DFT results

1. L12 Pd3Fe, at 7.5 GPa: HSEsol atomic volume 13.6 A^3/atom
2. AlHg2Cu5 (space group I4/mmm): r²SCAN+SOC atomic volume 14.0 A^3/atom
3. Ru3Cr (space group Imm2): mBEEF atomic volume 12.8 A^3/atom
4. BiRhSe (space group P213): revTPSS atomic volume 20.8 A^3/atom